When the SmCo9Si2 (1 0 0) surface (space group I41/amd, no. 141) is calculated with DFT-r2SCAN, the E_ads(O) from r2SCAN is -1.22 eV, the E_ads(C) from r2SCAN is 1.15 eV and the E_ads(C) − E_ads(O) (r2SCAN) is 2.375 eV. When the (111) surface of Co23B6 (space group Fm-3m) is calculated with DFT-r2SCAN, the E_ads(O) from r2SCAN is -0.582 eV. We ran DFT-r2SCAN on the Zr2Co17 (0001) surface (space group P63/mmc, no. 194) (slab: large) and found that its E_ads(O) from r2SCAN is -1.731 eV. We ran DFT-r2SCAN on the (111) surface of LuNiO3 (space group Pnma) (slab: large) and found that its E_ads(O) from r2SCAN is 2.158 eV. When the A-site-ordered perovskite CaCu3Ru4O12 (1 1 0) surface (slab: large) is calculated with DFT-r2SCAN, the E_ads(O) from r2SCAN is 0.815 eV. When the Mn3FeSi4 (10-11) surface (space group R3, no. 146) is calculated with DFT-r2SCAN, the E_ads(O) from r2SCAN is -0.77 eV, the E_ads(N) from r2SCAN is -0.48 eV and the E_ads(N) − E_ads(O) (r2SCAN) is 0.288 eV. When the HfAl2Ge (1 1 2) surface (space group I4/mmm, no. 139) is calculated with DFT-r2SCAN, the E_ads(O) from r2SCAN is -1.775 eV. We ran DFT-r2SCAN on the Nb2AlC MAX phase (10-10) surface and found that its E_ads(O) from r2SCAN is -2.427 eV. We ran DFT-r2SCAN on the BaPd3Bi2 (1 0 0) surface (space group C2/m, no. 12) and found that its E_ads(O) from r2SCAN is -0.193 eV, its r2SCAN E_ad(OOH) is 2.25 eV and its r2SCAN adsorption energy of O relative to that of OOH is -2.44 eV. When the TiMn6Ge6 (0001) surface (space group P6/mmm, no. 191) is calculated with DFT-r2SCAN, the E_ads(O) from r2SCAN is -0.43 eV, the E_ads(N) from r2SCAN is -0.35 eV and the E_ads(N) − E_ads(O) (r2SCAN) is 0.084 eV. We ran DFT-r2SCAN on the SrPtCd (2 1 0) surface (space group Pnma, no. 62) and found that its E_ads(O) from r2SCAN is -0.08 eV, its r2SCAN E_ad(OH) is -1.13 eV and its r2SCAN adsorption energy of O relative to that of OH is 1.06 eV. When the CaScSb (0 0 1) surface (space group I4/mmm, no. 139) (slab: large) is calculated with DFT-r2SCAN, the E_ads(O) from r2SCAN is -0.49 eV. When the Li2CuO2 (1 0 0) surface (space group Immm, no. 71) (slab: large) is calculated with DFT-r2SCAN, the E_ads(O) from r2SCAN is -0.28 eV. We ran DFT-r2SCAN on the MnCo5 (0001) surface (space group P-62m, no. 189) and found that its E_ads(O) from r2SCAN is -0.53 eV. When the Sr2CuVO3S (0 0 1) surface (space group P4/nmm, no. 129) (slab: large) is calculated with DFT-r2SCAN, the E_ads(O) from r2SCAN is 0.615 eV. We ran DFT-r2SCAN on the (11-20) surface of HfMnSb2 (space group P-3m1) (slab: large) and found that its E_ads(O) from r2SCAN is -1.564 eV.